Q: What does an independent-particle absorption spectrum (r²SCAN, shifted to HSE06's gap) give for scheelite-type ZrGeO₄?
A: The calculated blueshift of the optical absorption onset from the electronic band gap is 0.25 eV, the refractive-index anisotropy at 589 nm is 0.051 and the index of refraction at 589 nm is 2.06.

Task: estimate the r2SCAN meta-GGA result for orthorhombic SnWO₄ (gap: own, wavelength: 589, thickness: 500).
Answer: calculated blueshift of the optical absorption onset from the electronic band gap 0.12 eV, calculated Kane energy at the minimum direct band gap 0.03 eV, index of refraction at 589 nm 2.72 and refractive-index anisotropy at 589 nm 0.324

Task: estimate the an independent-particle absorption spectrum (r²SCAN, shifted to HSE06's gap) result for orthorhombic Rb₅AsS₄Br₂ in Amm2, No. 38.
Answer: calculated blueshift of the optical absorption onset from the electronic band gap 0.37 eV, refractive-index anisotropy at 589 nm 0.012 and index of refraction at 589 nm 1.80

Task: estimate the r2SCAN meta-GGA result for tetragonal Tl₂HgSiSe₄ in I4̄2m, No. 121 (gap: own, wavelength: 589, thickness: 500).
Answer: calculated blueshift of the optical absorption onset from the electronic band gap 0.57 eV, calculated Kane energy at the minimum direct band gap 0.00 eV, index of refraction at 589 nm 3.32 and refractive-index anisotropy at 589 nm 0.009